Simulation summary

θ-Al2O3 (C2/m), Mg on Al's site, in its lowest form at each charge by HSEsol (remark: not checked against measurements) → Ω_rel for q = -1 with EF at the valence-band maximum 5.1 Å³, relaxation volume in charge state -1 with the Fermi level at the conduction band minimum -2.1 Å³, dΔE_f/dε for (001) in-plane biaxial strain (positive in tension), q = -1, εF = 0 at the VBM -108 meV/%, slope of defect formation energy vs. tensile strain, uniaxial stress along [100], charge -1, Fermi level at the valence band edge -18 meV/%
ordered Hf0.5Zr0.5O2 (Pc, no. 7), F atom occupying an O lattice site adjacent to an O vacancy defect, ordered alloy, lowest-energy configuration for each charge state by DD-r²SCAN (remark: not checked against measurements) → Ω_rel for q = -3 with EF at the valence-band maximum 7.6 Å³, relaxation volume in charge state -3 with the Fermi level at the conduction band minimum 1.1 Å³, dΔE_f/dε for (001) in-plane biaxial strain (positive in tension), q = -3, εF = 0 at the VBM -22 meV/%, slope of defect formation energy vs. tensile strain, uniaxial stress along [100], charge -3, Fermi level at the valence band edge 113 meV/%